First-principles data

Calculations on LaNiSb (I41md) with r2SCAN yield an avg. Bader charge (La) of 1.53 e, an avg. Bader charge (Ni) of -0.58 e and an avg. Bader charge (Sb) of -0.95 e.

With r2SCAN, we obtain for TmV6Sn6 (P6/mmm) an avg. Bader charge (Tm) of 1.47 e, an avg. Bader charge (V) of 0.52 e and an avg. Bader charge (Sn) of -0.77 e.

With r2SCAN, we obtain for MoPd12Sn3 (P4/mmm) an avg. Bader charge (Mo) of 1.04 e, an avg. Bader charge (Pd) of -0.30 e and an avg. Bader charge (Sn) of 0.84 e.

Calculations on Zr12In3Bi (Pmmm) with r2SCAN yield an avg. Bader charge (Zr) of 0.53 e, an avg. Bader charge (In) of -1.58 e and an avg. Bader charge (Bi) of -1.55 e.

With r2SCAN+rVV10, we obtain for SrIn2P2 (P63/mmc) an avg. Bader charge (Sr) of 1.43 e, an avg. Bader charge (In) of 0.65 e and an avg. Bader charge (P) of -1.36 e.

Calculations on La2NiPtSi4 (Amm2) with r2SCAN yield an avg. Bader charge (La) of 1.49 e, an avg. Bader charge (Ni) of -0.31 e, an avg. Bader charge (Pt) of -1.63 e and an avg. Bader charge (Si) of -0.26 e.

Calculations on K3Na8Fe(NO3)2(SO4)6·6H2O (R-3) with r2SCAN+U+rVV10 yield an avg. Bader charge (K) of 0.89 e, an avg. Bader charge (Na) of 0.90 e, an avg. Bader charge (Fe) of 2.04 e, an avg. Bader charge (N) of 0.88 e, an avg. Bader charge (H) of 0.63 e and an avg. Bader charge (S) of 4.08 e.

Calculations on Ba3Lu2TcO9 (P-3m1) with r2SCAN yield an avg. Bader charge (Ba) of 1.59 e, an avg. Bader charge (Lu) of 2.15 e, an avg. Bader charge (Tc) of 2.54 e and an avg. Bader charge (O) of -1.29 e.

Calculations on K3CuGe4 (Pmmn) with r2SCAN yield an avg. Bader charge (K) of 0.78 e, an avg. Bader charge (Cu) of -0.20 e and an avg. Bader charge (Ge) of -0.53 e.

With r2SCAN, we obtain for ordered LaNi2In0.5Al0.5 (P-3m1) an avg. Bader charge (La) of 1.39 e, an avg. Bader charge (Ni) of -0.95 e, an avg. Bader charge (In) of -0.08 e and an avg. Bader charge (Al) of 1.08 e.

With r2SCAN+rVV10, we obtain for δ-cadmium iodate an avg. Bader charge (Cd) of 1.42 e, an avg. Bader charge (I) of 2.71 e and an avg. Bader charge (O) of -1.14 e.

Calculations on Hf9W4Ni (P63/mmc) with r2SCAN yield an avg. Bader charge (Hf) of 0.93 e, an avg. Bader charge (W) of -1.52 e and an avg. Bader charge (Ni) of -2.32 e.

With r2SCAN+U+rVV10, we obtain for Mn(NH3)2F2 (C2/m) an avg. Bader charge (Mn) of 1.58 e, an avg. Bader charge (N) of -1.24 e, an avg. Bader charge (H) of 0.43 e and an avg. Bader charge (F) of -0.84 e.

Calculations on Bi2MgS4 (C2/m) with r2SCAN yield an avg. Bader charge (Bi) of 1.36 e, an avg. Bader charge (Mg) of 1.70 e and an avg. Bader charge (S) of -1.11 e.

With r2SCAN, we obtain for CsV5Se8 (C2/m) an avg. Bader charge (Cs) of 0.80 e, an avg. Bader charge (V) of 1.38 e and an avg. Bader charge (Se) of -0.96 e.

Calculations on Ag3Pb2PaSe6 (C2/m) with r2SCAN+rVV10 yield an avg. Bader charge (Ag) of 0.39 e, an avg. Bader charge (Pb) of 0.96 e, an avg. Bader charge (Pa) of 2.14 e and an avg. Bader charge (Se) of -0.87 e.